NbRh3 in Pm-3m, +3% biaxial strain in the (110) plane, other dimensions held by r²SCAN -> electronic density of states near the Fermi level (within about 0.2 eV) 0.585 states/eV per atom, average v$_F$ 5.054 10⁵ m/s, elastic strain energy 49.23 meV/atom, average in-plane stress (tensile positive) 16.80 GPa
GaRu$_2$YSi in I4mm by r²SCAN -> electronic density of states near the Fermi level (within about 0.2 eV) 0.371 states/eV per atom, Drude ħω_p (rms average over x, y and z) 2.303 eV, intraband plasma energy for polarisation parallel to the basal plane 2.690 eV, c-axis Drude plasma frequency 1.201 eV, product of resistivity and electron mean free path, averaged over directions 36.57 10⁻¹⁶ Ω m², ρλ perpendicular to the c-axis 27.35 10⁻¹⁶ Ω m²
InCuCaBa in R3m by HSE -> electronic density of states near the Fermi level (within about 0.2 eV) 0.575 states/eV per atom, average v$_F$ 4.055 10⁵ m/s
Ga$_2$ZnCuLa in I$\bar{4}$m2 by HSE -> electronic density of states near the Fermi level (within about 0.2 eV) 0.326 states/eV per atom, polycrystalline shear modulus in the Voigt-Reuss-Hill approximation 52.56 GPa, modulus of elasticity (Hill average) 129.3 GPa, stiffness matrix element C11 161.5 GPa, stiffness matrix element C12 26.62 GPa, stiffness matrix element C13 54.51 GPa